Simulation summary

r²SCAN gives Cs2MnSe4 (I-42d) a calculated density of 4.17 g/cm^3, an energy above the convex hull of competing phases of 53 meV per atom and a cohesive energy (E_coh) of 3.06 eV per atom.
r2SCAN+rVV10 predicts that Cs2Rb5In2Br9 (Amm2) has a formation energy per atom of -1.64 eV per atom.